Simulation summary

[DFT (PBE)] AlAg in #166: theoretical band gap = 0.00 eV
[DFT (LDA)] (11-20)-oriented ordered ZnSe0.5Te0.5 surface in #156, slab thickness = 6.2 Å (remark: doubtful: it includes the strain energy of another functional's geometry): surface energy = 0.48 J/m²
[PBE+D4] Cd2SSe in R3m (remark: doubtful: it includes the strain energy of another functional's geometry): formation energy = -0.61 eV per atom
[DFT (PBEsol)] (11-20)-oriented ordered Cd0.2Hg0.2Zn0.6S surface in #160, slab thickness = 3.9 Å: electron affinity = 3.72 eV